First-principles data

am-NbN, without spin, neighbours within 0.45 Å of the summed covalent radii / r2SCAN meta-GGA (remark: a learned potential made the glass) / mean number of Nb neighbours of N: 5.11 / mean number of N neighbours of Nb: 5.11 / mean number of Nb neighbours of Nb: 9.96